formula & space group & theory & remark & energy relative to the I4mm order with 50% unlike pairs [meV/atom] \\
\hline
Pd4W3V5 & Imm2, no. 44 & AM05 & doubtful: it includes the strain energy of another functional's geometry & -79.10 \\